Calculated properties

formula & space group & functional & shear modulus [GPa] & Young's modulus [GPa] & Poisson ratio & density [g/cm³] & hydrostatic bulk modulus [GPa] & universal anisotropy index \\
\hline
PdNbS$_2$ & P6$_3$/mmc & r²SCAN & 46.6 & 123 & 0.32 & 6.09 & 101 & 2.5 \\
tetragonal AgCuIn$_2$Te$_4$ & I$\bar{4}$ & r2SCAN+rVV10 & 17.2 & 46.0 & 0.34 & 5.99 & 48.3 & 0.86 \\
Ga$_4$Rh$_4$Ba$_3$ & I-43m & r²SCAN & 28.2 & 75.8 & 0.34 & 7.44 & 80.7 & 0.00 \\
MoCrO$_3$ & R-3 & r2SCAN+U & 89.8 & 236 & 0.32 & 6.02 & 213 & 1.0 \\
TiZrSc & P-3m1 & r²SCAN & 40.8 & 105 & 0.29 & 4.68 & 82.5 & 0.07 \\
HfTiPdCu & P4mm & r²SCAN & 65.9 & 172 & 0.31 & 10.2 & 148 & 0.62 \\
HfCoF$_6$ & R-3 & r2SCAN+U & 22.2 & 41.2 & -0.07 & 4.92 & 8.1 & 4.8 \\
CrH$_{16}$C$_8$O$_2$Br$_2$ & P-1 & r2SCAN+rVV10 & 9.4 & 23.7 & 0.26 & 2.24 & 16.1 & 1.4 \\